Computed values

Formula  Space group  Theory  Remark  Energy of mixing from MnSe2 and VSe2 in the P-3m1 structure [meV/atom]
MnV3Se8  P-3m1, #164  vdW-DF-cx  doubtful: it includes the strain energy of another functional's geometry  18.30